Computed values

hexagonal Ni3SnGe2 (#191) by r2SCAN -> elastic shear modulus 60 GPa, tensile modulus 158 GPa
monoclinic Ti3N2 (#12), dilute Cu solute by r2SCAN -> E_sol(Cu) 2.72 eV, copper solution energy E_sol at saturation 2.74 eV, Cu solute misfit volume ΔV 0.3 Å^3, solution enthalpy difference (at saturation minus from the element) 0.02 eV